DFT results

DFT (r2SCAN) run on Eu₂BN₂Br (R3̄m, #166) finished: bulk modulus B = 52 GPa
DFT (r2SCAN) run on Pr₂Ni₂Cd (P4/mbm, #127) finished: bulk modulus B = 70 GPa
DFT (r2SCAN) run on CaLaAu4 (Imm2) finished: bulk modulus B = 79 GPa
r2SCAN+rVV10 run on layered monoclinic GeS₂ finished: bulk modulus B = 15 GPa; vs expt.: GeS2 (amorphous): bulk modulus = 13.5 GPa
r2SCAN+U run on Cu₂FeCrO₄ (P3̄m1, #164) finished: bulk modulus B = 169 GPa
DFT (r2SCAN) run on Au5Zn3 (Cmmm) finished: bulk modulus B = 137 GPa
r2SCAN+rVV10 run on AsO₂ (Pnma, #62) finished: bulk modulus B = 44 GPa
DFT (r2SCAN) run on LaOs₂B₂ (Fddd, #70) finished: bulk modulus B = 198 GPa
DFT (r2SCAN) run on CuSc₅Se₈ (F4̄3m, #216) finished: bulk modulus B = 67 GPa
DFT (r2SCAN) run on ZnP₄ (P2₁/c, #14) finished: bulk modulus B = 67 GPa
r2SCAN+rVV10 run on K₃CuP₂S₇ (P2₁/c, #14) finished: bulk modulus B = 22 GPa
DFT (r2SCAN) run on MgCoNiIn (F4̄3m, #216) finished: bulk modulus B = 108 GPa
r2SCAN+rVV10 run on Ba3CaSe4 (Cmmm) finished: bulk modulus B = 43 GPa
DFT (r2SCAN) run on FeIr₂ (C2/m, #12) finished: bulk modulus B = 279 GPa
DFT (r2SCAN) run on GdScS3 (Pnma) finished: bulk modulus B = 80 GPa
DFT (r2SCAN) run on Sc₅TaN₆ (C2/m, #12) finished: bulk modulus B = 235 GPa
DFT (r2SCAN) run on Ti₄InGeN₂ (P6̄m2, #187) finished: bulk modulus B = 164 GPa
DFT (r2SCAN) run on La5Ge6 (Cmmm) finished: bulk modulus B = 68 GPa
DFT (r2SCAN) run on La2YPdPt2Sn3 (Amm2) finished: bulk modulus B = 100 GPa
DFT (r2SCAN) run on BaIr2GaGe (I4mm) finished: bulk modulus B = 76 GPa
DFT (r2SCAN) run on NdCuGe₂ (Cmcm, #63) finished: bulk modulus B = 94 GPa
DFT (r2SCAN) run on FePd₆ (C2/m, #12) finished: bulk modulus B = 185 GPa
DFT (r2SCAN) run on YCd3 (Cmcm) finished: bulk modulus B = 63 GPa
r2SCAN+rVV10 run on Y₆GaSb₂ (P6̄2m, #189) finished: bulk modulus B = 65 GPa
DFT (r2SCAN) run on CrSn2Se4 (Pbam) finished: bulk modulus B = 19 GPa
r2SCAN+rVV10 run on C₁₁H₈Cl₂N₂OS (P1̄, #2) finished: bulk modulus B = 12 GPa
DFT (r2SCAN) run on BaCa2MgAg4 (R-3m) finished: bulk modulus B = 27 GPa
r2SCAN+rVV10 run on Tl₃YBi₂S₆ (C2/m, #12) finished: bulk modulus B = 50 GPa
DFT (r2SCAN) run on Ti2V3W2 (R-3m) finished: bulk modulus B = 176 GPa
DFT (r2SCAN) run on BaAu₂F₈ (I422, #97) finished: bulk modulus B = 27 GPa
DFT (r2SCAN) run on ScMn₆GaSn₅ (P6̄m2, #187) finished: bulk modulus B = 68 GPa
DFT (r2SCAN) run on CaAgIn₆ (P4/mmm, #123) finished: bulk modulus B = 43 GPa